Computed values

| crystal | system | theory | ionization potential [eV] |
|---|---|---|---|
| VSeTe | sheet, +2% uniaxial strain along a shortest lattice vector | PBE | 5.27 |